[PET-OMat-S (machine-learned potential)] δ-WN (P-6m2): frequency of the lowest Γ-point optical mode (negative values denote imaginary frequencies) = 328.2 1/cm